First-principles data

* rock-salt niobium monocarbide [Fm-3m]: PBEsol+DMFT largest long-lived d-shell local moment in the paramagnetic state 0.088 μ_B, maximum short-time (τ = 0) d-shell moment 1.654 μ_B
* rock-salt SnTe [Fm-3m], Mn substituting for Sn, 1 in 16: PBEsol+DMFT largest long-lived d-shell local moment in the paramagnetic state 4.831 μ_B, maximum short-time (τ = 0) d-shell moment 4.849 μ_B
* YFeIn5 [P4/mmm], neutral Y-on-In antisite (12-fold site), 28-atom cell: PBEsol+DMFT largest long-lived d-shell local moment in the paramagnetic state 1.630 μ_B, maximum short-time (τ = 0) d-shell moment 2.209 μ_B
* CuAl2O4 [I41/amd], Mg substituting for Cu, 1 in 4: PBEsol+DMFT largest long-lived d-shell local moment in the paramagnetic state 0.946 μ_B, maximum short-time (τ = 0) d-shell moment 0.975 μ_B
* PtNiPb2O6 [R3], neutral O vacancy (site 2 of 2), 40-atom cell: PBEsol+DMFT (remark: not the ground state) largest long-lived d-shell local moment in the paramagnetic state 1.828 μ_B, maximum short-time (τ = 0) d-shell moment 1.885 μ_B
* BaMnZnSe3 [Cmcm]: PBEsol+DMFT (remark: not the ground state) largest long-lived d-shell local moment in the paramagnetic state 4.831 μ_B, maximum short-time (τ = 0) d-shell moment 4.848 μ_B
* Cr2TiTa2C5 [R3m], vanadium-on-Ti substitution, 1/4 substitution: PBEsol+DMFT (remark: not the ground state) largest long-lived d-shell local moment in the paramagnetic state 1.511 μ_B, maximum short-time (τ = 0) d-shell moment 2.336 μ_B
* MnPd4Cu4 [I4/mmm]: PBEsol+DMFT largest long-lived d-shell local moment in the paramagnetic state 3.906 μ_B, maximum short-time (τ = 0) d-shell moment 4.003 μ_B
* MnV2S6 [C2/m], isolated sheet, 1-layer-thick film: PBEsol+DMFT largest long-lived d-shell local moment in the paramagnetic state 1.794 μ_B, maximum short-time (τ = 0) d-shell moment 2.491 μ_B, quasiparticle mass enhancement factor m*/mb 2.591
* Mn3Co4Si [I4/mmm], Zn_Mn (site 1 of 2), 1/12 substitution: PBEsol+DMFT largest long-lived d-shell local moment in the paramagnetic state 3.291 μ_B, maximum short-time (τ = 0) d-shell moment 3.503 μ_B
* Mg6RhAg2 [P-3m1], neutral Rh-on-Ag antisite, 36-atom cell: PBEsol+DMFT largest long-lived d-shell local moment in the paramagnetic state 0.049 μ_B, maximum short-time (τ = 0) d-shell moment 0.933 μ_B
* silver tetracyanoborate [P-43m], Ru_Ag, 1/4 substitution: PBEsol+DMFT largest long-lived d-shell local moment in the paramagnetic state 2.480 μ_B, maximum short-time (τ = 0) d-shell moment 2.638 μ_B
* Ti3AlC [Pm-3m]: PBEsol+DMFT largest long-lived d-shell local moment in the paramagnetic state 0.120 μ_B, maximum short-time (τ = 0) d-shell moment 1.602 μ_B
* ZrMn4In [F-43m]: PBEsol+DMFT largest long-lived d-shell local moment in the paramagnetic state 3.045 μ_B, maximum short-time (τ = 0) d-shell moment 3.359 μ_B
* Mg2RuCoSb2 [C2/c]: PBEsol+DMFT largest long-lived d-shell local moment in the paramagnetic state 0.374 μ_B, maximum short-time (τ = 0) d-shell moment 1.389 μ_B
* wolframite-type nickel molybdate, Ir_Mo, 1/4 substitution: PBEsol+DMFT (remark: not the ground state) largest long-lived d-shell local moment in the paramagnetic state 1.716 μ_B, maximum short-time (τ = 0) d-shell moment 1.817 μ_B